According to vdW-DF-C09, Ga2AlInAs2Sb2 in C2/m (remark: doubtful: it includes the strain energy of another functional's geometry) has an enthalpy of mixing ΔH$_{mix}$ from the P2/m end members GaAlAsSb and GaInAsSb of -2.350 meV per atom.